{"formula": "Sr2ScGaO5", "sg": "Cmc2_1", "xc": "r²SCAN", "valence-band separation E_v1 − E_v2 [eV]": 0.07}
{"formula": "C14H15ClO2S", "sg": "P-1", "xc": "r2SCAN+rVV10", "valence-band separation E_v1 − E_v2 [eV]": 0.07}
{"formula": "KHgScCl6", "sg": "P-31c", "xc": "r2SCAN+rVV10", "valence-band separation E_v1 − E_v2 [eV]": 0.00}
{"formula": "Rb3CeSm3S8", "sg": "R-3m", "xc": "r2SCAN+rVV10", "valence-band separation E_v1 − E_v2 [eV]": 0.00}
{"formula": "CuBe2GaTe4", "sg": "I-42m", "xc": "r2SCAN+rVV10", "valence-band separation E_v1 − E_v2 [eV]": 0.00}
{"formula": "WSe2", "sg": "P-6m2", "xc": "r2SCAN+rVV10", "valence-band separation E_v1 − E_v2 [eV]": 0.12}
{"formula": "Li8PoO6", "sg": "R-3", "xc": "r²SCAN", "valence-band separation E_v1 − E_v2 [eV]": 1.36}
{"formula": "C14H28CdN2O12S2", "sg": "P-1", "xc": "r2SCAN+rVV10", "valence-band separation E_v1 − E_v2 [eV]": 0.13}
{"formula": "Tl2ZnGeCl6", "sg": "R-3", "xc": "r2SCAN+rVV10", "valence-band separation E_v1 − E_v2 [eV]": 1.15}
{"formula": "BaLa2(Te3O8)(TeO3)2", "sg": "C2/c", "xc": "r²SCAN", "valence-band separation E_v1 − E_v2 [eV]": 0.00}
{"formula": "KAuBr4", "sg": "P2_1/c", "xc": "r2SCAN+rVV10", "valence-band separation E_v1 − E_v2 [eV]": 0.06}
{"formula": "In2SeS2", "sg": "I41md", "xc": "r2SCAN+rVV10", "valence-band separation E_v1 − E_v2 [eV]": 0.00}
{"formula": "Zn2SnGeP4", "sg": "I-4", "xc": "r²SCAN", "valence-band separation E_v1 − E_v2 [eV]": 0.00}
{"formula": "FrBiCdCl6", "sg": "P312", "xc": "r2SCAN+rVV10", "valence-band separation E_v1 − E_v2 [eV]": 0.43}
{"formula": "ZrAl2B28", "sg": "P1", "xc": "r²SCAN", "valence-band separation E_v1 − E_v2 [eV]": 0.44}
{"formula": "Hf2N2S", "sg": "P-3m1", "xc": "r²SCAN", "valence-band separation E_v1 − E_v2 [eV]": 0.89}
{"formula": "Ca3Al2TiO8", "sg": "P2_1", "xc": "r²SCAN", "valence-band separation E_v1 − E_v2 [eV]": 0.03}
{"formula": "Cs4Pm3TbSe8", "sg": "R-3m", "xc": "r2SCAN+rVV10", "valence-band separation E_v1 − E_v2 [eV]": 0.00}
{"formula": "Tl3SmSb2Se6", "sg": "C2/m", "xc": "r2SCAN+rVV10", "valence-band separation E_v1 − E_v2 [eV]": 0.32}
{"formula": "CH7N5O3", "sg": "P-1", "xc": "r2SCAN+rVV10", "valence-band separation E_v1 − E_v2 [eV]": 0.01}
{"formula": "SrS2O7", "sg": "P-1", "xc": "r²SCAN", "valence-band separation E_v1 − E_v2 [eV]": 0.00}
{"formula": "RhSeF", "sg": "P3m1", "xc": "r2SCAN+rVV10", "valence-band separation E_v1 − E_v2 [eV]": 1.55}
{"formula": "Na4CaCl6", "sg": "Cmcm", "xc": "r²SCAN", "valence-band separation E_v1 − E_v2 [eV]": 0.00}
{"formula": "phenanthrene (C14H10)", "xc": "r2SCAN+rVV10", "valence-band separation E_v1 − E_v2 [eV]": 0.30}
{"formula": "CaCdAsH", "sg": "R-3m", "xc": "r²SCAN", "valence-band separation E_v1 − E_v2 [eV]": 0.00}
{"formula": "K2PbGeO4", "sg": "Pmn2_1", "xc": "r²SCAN", "valence-band separation E_v1 − E_v2 [eV]": 0.00}
{"formula": "SrLaON", "sg": "Pbcm", "xc": "r²SCAN", "valence-band separation E_v1 − E_v2 [eV]": 0.14}
{"formula": "ZnBeSe2", "sg": "Pmn21", "xc": "r²SCAN", "valence-band separation E_v1 − E_v2 [eV]": 0.18}
{"formula": "K5H3Br2", "sg": "C2/m", "xc": "r2SCAN+rVV10", "valence-band separation E_v1 − E_v2 [eV]": 0.11}
{"formula": "Ba2O(SO4)", "sg": "C2/m", "xc": "r²SCAN", "valence-band separation E_v1 − E_v2 [eV]": 0.46}
{"formula": "NaCuHfSe2S", "sg": "Cmcm", "xc": "r²SCAN", "valence-band separation E_v1 − E_v2 [eV]": 0.27}
{"formula": "LaCuSnSe2S", "sg": "Cmcm", "xc": "r²SCAN", "valence-band separation E_v1 − E_v2 [eV]": 0.04}